crystal	space group	method	result
Bi₂AgSbO₆	#14	r2SCAN+rVV10	formation enthalpy -1.29 eV/atom
Co₂O₅As	#15	r2SCAN	magnetic moment 0.00 μ_B/atom